Simulation summary

## Sn$_2$PbCa$_3$ in Cmcm, no. 63
r2SCAN, for the best-conducting or the mean polarisation results
remark: above a zero of ε1 at 0.77 eV that is too damped to count
lowest plasmon resonance energy (max-conductivity or avg. polarization): 11.73 eV

## KOCN in Pbcm
DFT (r2SCAN) results
volumetric mass density: 2.10 g/cc
cohesive energy E$_c$: 5.11 eV atom⁻¹

## NiCs$_2$P$_2$ in Cmcm, no. 63
r2SCAN+rVV10 results
lowest optical phonon frequency at Γ: 43 cm⁻¹
highest Γ-point phonon frequency including LO–TO splitting: 505 cm⁻¹

## BiSr$_2$SbO$_6$ in R$\bar{3}$, no. 148
DFT (r2SCAN) results
effective mass of electrons: 0.49 m_e

## PdMgF$_4$ in I4/mcm, no. 140
DFT (r2SCAN) results
E$_{form}$: -2.48 eV atom⁻¹

## Li3O(NO2) in Amm2
DFT (r2SCAN) results
atomic volume: 9.2 Å³ per atom

## AuI2Br in P41212
r2SCAN+rVV10 results
volumetric mass density: 6.51 g/cc
formation energy with respect to competing phases: 14 meV/atom
cohesive energy E$_c$: 2.13 eV atom⁻¹

## Sr$_3$BO$_3$P in P6$_3$/mmc, no. 194
DFT (r2SCAN) results
volumetric mass density: 3.83 g/cc
formation energy with respect to competing phases: -44 meV/atom
cohesive energy E$_c$: 5.51 eV atom⁻¹